hexagonal VSi₂ (P6₂22), antisite mixing between the sublattices, long-range order parameter S = 0.76 (S = 1 fully ordered, S = 0 fully random), ferromagnetic starting moments by PBEsol -> d_min(V–V) 2.42 Å, closest V···Si contact 2.35 Å, d_min(Si–Si) 2.37 Å